1. a-InGaZnO₄ with 6.9 surface OH sites per nm², band of the symmetric Sn-C stretch of CH3 bonded to Sn (one mode per cell) at the reacting site after the step O-SnMe3* + H2O → O-SnMe2(OH)* + CH4 (earlier: SnMe4 binds at O-H and loses Me as CH4), A_cell = 1.2 nm²: rev-vdW-DF2 (remark: not checked against measurements; one small patch, and a learned potential made the glass; the product may have lower forms) infrared band strength per cell for out-of-plane polarisation 4.6 km/mol
2. (0001) surface of β-Si₃N₄ bearing 6.0 NH₂ and 6.0 NH per square nanometer, band of the symmetric N-H stretch of hydrogen-bonded NH2 bonded to Hf and Si (one mode per cell) at the reacting site before the step N-H* + N-HfCl3* → (N)2HfCl2* + HCl (earlier: HfCl4 binds at N-H and loses Cl as HCl), A_cell = 1.5 nm²: PBEsol (remark: not checked against measurements) infrared band strength per cell for out-of-plane polarisation 0.2 km/mol
3. otherwise clean Si(001)-(2×1) surface, band of the bend of SiH bonded to Ge and two Si (2 modes per cell) at the reacting site after the step SiH2* → SiH* + H* (bridging neighbouring atoms of two dimers in one row (Ge and Ge)), A_cell = 2.4 nm²: PBEsol (remark: not checked against measurements; the product may have lower forms; rough, from few k-points) absolute IR intensity A per cell (E ∥ surface, both directions summed) 980 km/mol
4. α-cristobalite SiO2(101) with 4.9 single silanols per nm², band of the Si-O stretch of OH bonded to Hf and Si (one mode per cell) at the reacting site after the step O-HfCl3* + MeNH2 → O-HfCl2(NHMe)* + HCl (earlier: HfCl4 binds at O-H and loses Cl as HCl), 1.6 nm² cell: PBEsol (remark: not checked against measurements; another conformer than in r2SCAN+rVV10; the product may have lower forms) infrared band strength per cell for out-of-plane polarisation 50 km/mol